At the DFT-PBEsol level, zinc-blende BeS [F-43m, cubic] shows a ν_VRH of 0.223, a polycrystalline longitudinal sound velocity of 8.778 km s⁻¹, a speed of sound (shear waves, polycrystal) of 5.241 km s⁻¹ and a Debye temperature from elastic wave velocities of 714.0 K.
According to GW (G0W0 from PBE), zinc-blende AlP [F-43m] has a calculated smallest direct gap of 4.198 eV. In the lab, it shows a smallest direct gap of 3.58 eV (zincblende, 300 K).